Q: What does DFT (PBEsol) give for CaCrCl₆ in R3̄, #148?
A: The minimum optical phonon frequency ω_min at the Γ point (imaginary modes negative) is 87.09 cm⁻¹.

Task: estimate the PET-OMat-S (machine-learned potential) result for RhPt3 in Pm-3m (+2.4% biaxial strain in the (001) plane).
Answer: minimum optical phonon frequency ω_min at the Γ point (imaginary modes negative) 100.7 cm⁻¹